With PET-OMAD-S (machine-learned potential), we obtain for Ca2AuSb in Fm-3m a G_H of 26.94 GPa, a Hill-averaged Young's modulus of 68.08 GPa, an elastic stiffness c11 of 94.32 GPa, an elastic stiffness c12 of 24.82 GPa, an elastic stiffness c44 of 22.71 GPa and a Poisson's ratio from the Hill-averaged bulk and shear moduli of 0.264.